Calculated properties

CsPb₂NpCl₈ (P1̄, No. 2) by r2SCAN+rVV10 -> hole mass (along [1−10]) 6.0 m_e, hole mass (at 3° from [110]) 34 m_e
V3Mo(PO4)6 (P1) by r2SCAN+U -> hole mass (at 7° from [110]) 6.0 m_e, hole mass (at 9° from [1−1−1]) 14 m_e, hole mass (at 18° from the normal to the ab plane) 20 m_e
C₁₀H₈AgN₃O₂ (P2/c, No. 13) by r2SCAN+rVV10 -> hole mass (along b) 0.82 m_e, hole mass (at 8° from c) 10 m_e
C9H13N5O3 (P-1) by r2SCAN+rVV10 -> hole mass (at 6° from [101]) 8.0 m_e, hole mass (at 17° from [10−1]) 13 m_e, hole mass (at 2° from the normal to the ac plane) 34 m_e
γ-antimony sesquioxide by r2SCAN -> hole mass (along a) 1.6 m_e, hole mass (along c) 1.8 m_e, hole mass (along b) 8.4 m_e
LiVO₂F₂ (P2₁/c, No. 14) by r2SCAN -> hole mass (along c) 2.4 m_e, hole mass (along b) 2.8 m_e
CaWON₂ (P1, No. 1) by r2SCAN -> hole mass (at 25° from the normal to the bc plane) 0.64 m_e, hole mass (at 25° from the normal to the ac plane) 0.86 m_e, hole mass (along [111]) 16 m_e
dipotassium yttrium pentafluoride (Pnma, No. 62) by r2SCAN -> hole mass (along a) 8.0 m_e, hole mass (along b) 49 m_e
Er₃BeCrS₇ (P6₃, No. 173) by r2SCAN -> hole mass (in the ab plane) 1.1 m_e, hole mass (along c) 0.71 m_e
K₂AuP (Cmcm, No. 63) by r2SCAN+rVV10 -> hole mass (along b) 1.7 m_e, hole mass (along c) 2.3 m_e, hole mass (along a) 5.0 m_e
Cs₃Y₂NpS₆ (C2/m, No. 12) by r2SCAN+rVV10 -> hole mass (along a) 5.8 m_e, hole mass (along b) 8.7 m_e
SrBi₂O₃(TeO₃) (R3, No. 146) by r2SCAN -> hole mass (in the ab plane) 1.4 m_e, hole mass (along c) 2.9 m_e
K₃LaSm₂S₆ (C2/m, No. 12) by r2SCAN+rVV10 -> hole mass (along a) 0.81 m_e, hole mass (along b) 0.81 m_e, hole mass (normal to the ab plane) 3.6 m_e
AcHICl (R3m, No. 160) by r2SCAN+rVV10 -> hole mass (in the ab plane) 1.6 m_e, hole mass (along c) 12 m_e
Bi2CoPdO6 (P21/c) by r2SCAN+U -> hole mass (at 4° from c) 1.4 m_e, hole mass (along b) 3.0 m_e, hole mass (at 4° from the normal to the bc plane) 6.2 m_e
Y₂MgTe₄ (C2/m, No. 12) by r2SCAN+rVV10 -> hole mass (along a) 0.36 m_e, hole mass (normal to the ab plane) 0.64 m_e, hole mass (along b) 1.1 m_e